Ti2MoSi2 (C2/m); HSE06 hybrid DFT; computed band gap: 0.00 eV
Ca3NiAl3Si2 (P-62m); SCAN; volume: 19.4 Å³ per atom